Formula	Space group	System	Theory	Remark	Result
Ti2PtSiGe	Pmc21	-	PET-MAD-S 1.6 (machine-learned potential)	-	volume per atom 15 Å³/atom
Ni4In2SnBi5	P-42m	-	PET-OMat-S (machine-learned potential)	-	volume per atom 23 Å³/atom
Sc4Ni2ZnGa	R-3m	Pt substituting for Ni, 1 in 8	DFT-HSE06	-	substitution energy E_sub -2.1 eV
GaAl4AsSb4	R3m	-	DFT-r2SCAN	-	calculated energy gap between occupied and unoccupied states 0.061 eV
Zr2Ti4MoN7	C2/m	-	AM05	doubtful: it includes the strain energy of another functional's geometry	enthalpy of formation -1.8 eV per atom
Ti6CoCu5	C2/m	-	DFT-PBEsol	-	net spin moment 0.1 μB/atom
CaB2C2	I4/mcm	(100) surface, 8.0 Å film	DFT-HSE06	-	calculated minimum direct band gap 2.568 eV
TaNiAl2	-	(110)-oriented film, thickness: approx. 8 Å, indexing: ordered cell, substitution: Ge for outermost Al	DFT-PBEsol	-	mean NN distance 2.541 Å; vertical height h between the lowest and highest atoms 6.226 Å; shortest interatomic distance between a substituted site and the remainder of the film 2.519 Å